First-principles data

Calculations on Sr6RhAu3 (P21/c) with DFT (r2SCAN) yield a resistivity–mean free path product along the worst axis of 77.5 ×10⁻¹⁶ Ω m².
Calculations on Mg4ZrPd5 (P4/mmm) with DFT (r2SCAN) yield a resistivity–mean free path product along the worst axis of 15.7 ×10⁻¹⁶ Ω m².
With DFT (r2SCAN), we obtain for NbIr3 (P63/mmc) a resistivity–mean free path product along the worst axis of 14.8 ×10⁻¹⁶ Ω m².
Calculations on Zr2Mn3Ge (C2/m) with DFT (r2SCAN) yield a resistivity–mean free path product along the worst axis of 16.8 ×10⁻¹⁶ Ω m² and a degree of spin polarization of the current of 20 %.
Calculations on W5Mo (C2/m) with DFT (r2SCAN) yield a resistivity–mean free path product along the worst axis of 9.10 ×10⁻¹⁶ Ω m².
With DFT (r2SCAN), we obtain for BaNi2Ga2 (P21/c) a resistivity–mean free path product along the worst axis of 44.0 ×10⁻¹⁶ Ω m².
With DFT (r2SCAN), we obtain for Fe5Co2Ni3 (C2/m) a resistivity–mean free path product along the worst axis of 12.3 ×10⁻¹⁶ Ω m² and a degree of spin polarization of the current of 86 %.
With DFT (r2SCAN), we obtain for ScZrPt2 (Cmcm) a resistivity–mean free path product along the worst axis of 36.0 ×10⁻¹⁶ Ω m².
With r2SCAN+rVV10, we obtain for LaMg5Sb4 (P-3m1) a resistivity–mean free path product along the worst axis of 296 ×10⁻¹⁶ Ω m².
Calculations on Sr2Ir3PtSi4 (P-4m2) with DFT (r2SCAN) yield a resistivity–mean free path product along the worst axis of 42.4 ×10⁻¹⁶ Ω m².
Calculations on Sc4Pt2In (P63/mmc) with DFT (r2SCAN) yield a resistivity–mean free path product along the worst axis of 28.4 ×10⁻¹⁶ Ω m².
Calculations on Sc5SiSe5 (C2/m) with DFT (r2SCAN) yield a resistivity–mean free path product along the worst axis of 42.1 ×10⁻¹⁶ Ω m².
Calculations on Ni5Zn2Ga (I4/mmm) with DFT (r2SCAN) yield a resistivity–mean free path product along the worst axis of 13.6 ×10⁻¹⁶ Ω m².
With DFT (r2SCAN), we obtain for LaRh2GaP (P4/nmm) a resistivity–mean free path product along the worst axis of 16.8 ×10⁻¹⁶ Ω m².
With DFT (r2SCAN), we obtain for Ta2CoAs (P21/m) a resistivity–mean free path product along the worst axis of 28.5 ×10⁻¹⁶ Ω m² and a degree of spin polarization of the current of 22 %.
With DFT (r2SCAN), we obtain for La14Co3Pt6 (P3m1) a resistivity–mean free path product along the worst axis of 37.7 ×10⁻¹⁶ Ω m².
Calculations on Zr6O2N (Pnnm) with DFT (r2SCAN) yield a resistivity–mean free path product along the worst axis of 31.7 ×10⁻¹⁶ Ω m².
With DFT (r2SCAN), we obtain for Sc3Fe8Zn (R3m) a resistivity–mean free path product along the worst axis of 23.7 ×10⁻¹⁶ Ω m² and a degree of spin polarization of the current of 66 %.
Calculations on Y5Ru4Cu (P4/mmm) with DFT (r2SCAN) yield a resistivity–mean free path product along the worst axis of 13.0 ×10⁻¹⁶ Ω m².
Calculations on Co3Ga2Ge2 (Immm) with DFT (r2SCAN) yield a resistivity–mean free path product along the worst axis of 28.1 ×10⁻¹⁶ Ω m² and a degree of spin polarization of the current of 27 %.
With DFT (r2SCAN), we obtain for Y2FeRhAl4 (Amm2) a resistivity–mean free path product along the worst axis of 36.2 ×10⁻¹⁶ Ω m².
With DFT (r2SCAN), we obtain for MgRu2Al3 (P4/mmm) a resistivity–mean free path product along the worst axis of 28.7 ×10⁻¹⁶ Ω m².
With DFT (r2SCAN), we obtain for Rh2FeIn (P4/mmm) a resistivity–mean free path product along the worst axis of 26.5 ×10⁻¹⁶ Ω m².
With DFT (r2SCAN), we obtain for Ca3Rh3Zn (Cmcm) a resistivity–mean free path product along the worst axis of 52.5 ×10⁻¹⁶ Ω m².